We ran r2SCAN on CaRbP3O9 [No. 188] and found that its mh* (ab plane) is 14 mₑ and its mh* along c is 1.9 mₑ.